DFT results

Q: What does RPBE-D3//r²SCAN+rVV10 give for atomic Cl adsorbed on hydroxylated monoclinic HfO2(-111), with 2.3 terminal OH and 2.3 bridging OH per nm² (coverage 0.76 per nm²) (remark: not checked against measurements)?
A: The adsorption energy, negative when adsorption is favourable is -1.09 eV and the adsorption energy with respect to 1/2 Cl2(g) is 0.21 eV.

Task: estimate the HSE06-D3//r²SCAN+rVV10 result for H2O2 adsorbate on Si(111) with a complete Si–H termination layer (coverage 0.87 per nm², intact) (remark: not checked against measurements; at best metastable, as a reacted form is lower in r2SCAN+rVV10).
Answer: adsorption energy, negative when adsorption is favourable -0.17 eV